DFT results

PBEsol on HSE06 geometries run on SiO₂/Si(001), O vacancy (charge 0; 0.5 Å into the amorphous SiO2 from the interface; nearest its centre are Si at 1.3 Å, Si at 1.4 Å and O at 2.4 Å) in a stack (remark: atoms' shifts narrowly missed their lab check; one small model of the interface) finished: initial-state Si 2p XPS shift produced by the defect at a single atomic site 4.2 Å from its center = 0.04 eV